{"compound": "Cr2WMoC4", "space_group": "Pmm2", "method": "r²SCAN", "a [Å]": 2.738, "unit cell dimension b [Å]": 2.820, "lattice constant c [Å]": 9.690}
{"compound": "ZrTi3N4", "space_group": "Cmmm", "system": "N-site O (next to 5 Ti and 1 Zr), 25% O substitution", "method": "r²SCAN", "a [Å]": 6.160, "unit cell dimension b [Å]": 8.679, "lattice constant c [Å]": 3.091, "average distance from the dopant site to its 6 nearest neighbors [Å]": 2.272, "ΔV/V (per-atom volumes) [%]": 1.189}